First-principles data

| Crystal | System | Method | Remark | E(q = 0, R$_{eq}$ of q = -1) − E(q = 0, R$_{eq}$ of q = 0) [eV] | Dimensionless Huang–Rhys coupling constant S for the defect relaxing in charge state 0 from its charge -1 geometry | 1D effective phonon energy ħΩ, charge 0, 0/-1 CCD [meV] | E(q = -1, R$_{eq}$ of q = 0) − E(q = -1, R$_{eq}$ of q = -1) [eV] | Dimensionless Huang–Rhys coupling constant S for the defect relaxing in charge state -1 from its charge 0 geometry | 1D effective phonon energy ħΩ, charge -1, 0/-1 CCD [meV] |
|---|---|---|---|---|---|---|---|---|---|
| GaN | complex of substitutional In on the Ga site and the N self-interstitial, total magnetic moment 1 μB for q = 0 and 0 μB for q = -1 | r2SCAN | the pair isn't bound at some charges; such values missed their lab check | 0.79 | 23 | 31 | 0.80 | 20 | 35 |